Calculated properties

According to SOGGA11, NbZr3N4 (space group Pmmm) has a formation energy of -1.66 eV/atom.
According to SCAN, rhombohedral Pb3CdSnS5 (space group #160) (remark: doubtful: it includes the strain energy of another functional's geometry) has a formation energy of -0.58 eV/atom.
At the DFT-PBEsol level, triclinic GaPOSe3 (space group #1) shows a formation energy of -0.66 eV/atom.
According to r2SCAN+D3(BJ)-ATM, tetragonal AgCuGa2Se4 (space group #121) has a formation energy of -0.51 eV/atom.
At the PET-OMat-S (machine-learned potential) level, hexagonal K4Na2PBi (space group #187) shows a formation energy of -0.31 eV/atom.
According to PET-OMat-S (machine-learned potential), cubic HfRuCu4 (space group #216) has a formation energy of -0.13 eV/atom.
At the vdW-DF-C09 level, MoRh2Al (space group P4/mmm) (remark: doubtful: it includes the strain energy of another functional's geometry) shows a formation energy of -0.60 eV/atom.
According to BEEF-vdW, monoclinic MgCd3SeTe2S (space group #6) has a formation energy of -0.66 eV/atom.
At the DFT (LDA) level, hexagonal Nb2Si (space group #194) shows a formation energy of -0.39 eV/atom.
According to DFT-r2SCAN, orthorhombic Ta3Ga2B2 (space group #71) has a formation energy of -0.26 eV/atom.
According to SevenNet-l3i5 (machine-learned potential), rhombohedral HgZn3SeTe3 (space group #160) has a formation energy of -0.42 eV/atom.
According to DFT-r2SCAN, tetragonal AlB2P2As (space group #119) has a formation energy of -0.26 eV/atom.
At the DFT-PBEsol level, tetragonal SrFeCoP2 (space group #119) shows a formation energy of -0.94 eV/atom.
At the SevenNet-0 (machine-learned potential) level, rhombohedral Ir6Pb5Ge (space group #155) shows a formation energy of 0.17 eV/atom.
At the DFT-r2SCAN level, orthorhombic Hf2ZrTiN4 (space group #47) shows a formation energy of -1.97 eV/atom.
According to DFT-HSE06, rhombohedral VMo2N3 (space group #155) has a formation energy of -0.63 eV/atom.
At the PET-OMat-S+D3(BJ) (machine-learned potential) level, orthorhombic CdHg3SeTe3 (space group #38) shows a formation energy of -0.17 eV/atom.
According to SevenNet-0 (machine-learned potential), Cd2PbSiPAs3 (space group P1) has a formation energy of -0.04 eV/atom.
According to DFT-r2SCAN, orthorhombic TaNb3Ni2 (space group #42) has a formation energy of -0.19 eV/atom.
According to DFT-r2SCAN, monoclinic Cd2Zn2SeS3 (space group #5) has a formation energy of -0.87 eV/atom.
According to MACE-MPA-0 (machine-learned potential), tetragonal FeRu3Pt4 (space group #139) (remark: not the ground state) has a formation energy of 0.01 eV/atom.
According to MACE-MPA-0 (machine-learned potential), cubic HfO2 (space group #205) has a formation energy of -3.61 eV/atom. In the lab, HfO2 (phase not stated) shows a formation enthalpy of -1113.7 kJ/mol.
According to DFT-HSE06, hexagonal BaAg2Sn3 (space group #191) has a formation energy of -0.31 eV/atom.
At the DFT-HSE06 level, monoclinic Ag4PbSiS6 (space group #8) shows a formation energy of -0.31 eV/atom.